Compound, System, Theory, Remark, Result
gas-phase reaction SeBr → Se + Br, -, a collision-limit estimate on ωB97M(2)//PBE0-D3(BJ), not checked against measurements, log10 of an upper bound on the high-pressure rate constant in s⁻¹ (200 °C) -9.8; log10 of an upper bound on the high-pressure rate constant in s⁻¹ (300 °C) -5.5; log10 of an upper bound on the high-pressure rate constant in s⁻¹ (400 °C) -2.5
gas-phase reaction SiCl3(NMe2) → SiCl3 + NMe2, -, a collision-limit estimate on ωB97M-V//PBE0-D3(BJ), not checked against measurements, log10 of an upper bound on the high-pressure rate constant in s⁻¹ (200 °C) -25.7; log10 of an upper bound on the high-pressure rate constant in s⁻¹ (300 °C) -17.8; log10 of an upper bound on the high-pressure rate constant in s⁻¹ (400 °C) -12.3
gas-phase reaction GaMe2(Me-amd) → GaMe2 + Me-amd, "Me-amd: N,N'-dimethylacetamidinato", a collision-limit estimate on r²SCAN-D4//PBE0-D3(BJ), not checked against measurements, log10 of an upper bound on the high-pressure rate constant in s⁻¹ (200 °C) -22.6; log10 of an upper bound on the high-pressure rate constant in s⁻¹ (300 °C) -15.2; log10 of an upper bound on the high-pressure rate constant in s⁻¹ (400 °C) -10.0
the gas-phase reaction SnCl3 → SnCl2 + Cl, -, a collision-limit estimate on ωB97M(2)//PBE0-D3(BJ), not checked against measurements, log10 of an upper bound on the high-pressure rate constant in s⁻¹ (200 °C) -3.2; log10 of an upper bound on the high-pressure rate constant in s⁻¹ (300 °C) 0.2; log10 of an upper bound on the high-pressure rate constant in s⁻¹ (400 °C) 2.6
the gas-phase reaction MoI5 → MoI4 + I, -, a collision-limit estimate on ωB97M-V//PBE0-D3(BJ), "not checked against measurements; unsure, as CCSD(T) disagrees; at the collision or kT/h limit", log10 of an upper bound on the high-pressure rate constant in s⁻¹ (300 °C) 13.1; log10 of an upper bound on the high-pressure rate constant in s⁻¹ (400 °C) 13.1
gas-phase reaction CHF3 → CF3 + H, -, a collision-limit estimate on ωB97M(2)//PBE0-D3(BJ), not checked against measurements, log10 of an upper bound on the high-pressure rate constant in s⁻¹ (200 °C) -32.3; log10 of an upper bound on the high-pressure rate constant in s⁻¹ (300 °C) -23.6; log10 of an upper bound on the high-pressure rate constant in s⁻¹ (400 °C) -17.6
the gas-phase reaction Zr(NMe2)3(dmae) → Zr(NMe2)3 + dmae, dmae: 2-dimethylaminoethoxo, a collision-limit estimate on ωB97M-V//PBE0-D3(BJ), not checked against measurements, log10 of an upper bound on the high-pressure rate constant in s⁻¹ (200 °C) -36.4; log10 of an upper bound on the high-pressure rate constant in s⁻¹ (300 °C) -26.4; log10 of an upper bound on the high-pressure rate constant in s⁻¹ (400 °C) -19.3
the gas-phase reaction Sc(dmamp)3 → Sc(dmamp)2 + dmamp, dmamp: 1-dimethylamino-2-methyl-2-propoxo, a collision-limit estimate on ωB97M-V//PBE0-D3(BJ), not checked against measurements; the functionals disagree widely, log10 of an upper bound on the high-pressure rate constant in s⁻¹ (200 °C) -37.9; log10 of an upper bound on the high-pressure rate constant in s⁻¹ (300 °C) -27.4; log10 of an upper bound on the high-pressure rate constant in s⁻¹ (400 °C) -20.0